Computed values

At the PBEsol level, InGaS2 (space group I4/mcm) shows an average volume per atom of 22.3 Å3/atom.
At the r2SCAN level, tetragonal Rb5KMo2Se8 (space group No. 111) shows an average volume per atom of 35.0 Å3/atom.
At the vdW-DF level, rhombohedral IrCo2Al4 (space group No. 166) shows an average volume per atom of 14.3 Å3/atom.
According to PET-OMAD-S (machine-learned potential), HfZrSe2H4 (space group Pm) has an average volume per atom of 11.7 Å3/atom.
According to r2SCAN, monoclinic Hf3TiRh4Si4 (space group No. 6) has an average volume per atom of 15.3 Å3/atom.
At the Stillinger-Weber (force field) level, Cd3HgSe2S2 (space group Amm2) shows an average volume per atom of 26.3 Å3/atom.
At the PBEsol level, rhombohedral Sc4In4Te7Se (space group No. 160) shows an average volume per atom of 28.6 Å3/atom.
At the r2SCAN level, monoclinic Pd5Se4 (space group No. 14) shows an average volume per atom of 18.8 Å3/atom.